Simulation summary

| Formula | Case | Theory | Remark | Si incorporation energy with uptake of α-cristobalite SiO2 and release of monoclinic ZrO2 [eV per Si] | Doping-induced change in the vacuum level difference (dopant-side surface minus opposite surface) [eV] |
|---|---|---|---|---|---|
| m-ZrO2 (-111) slab in vacuum (P21/c, 6 cation layers) | 2×1 cell, bare, doped with 1 Si for Zr per 89 Å² cell, dopants in the outermost cation layer | PBEsol on r2SCAN+rVV10 geometries | not checked against measurements | 0.782 | 0.37 |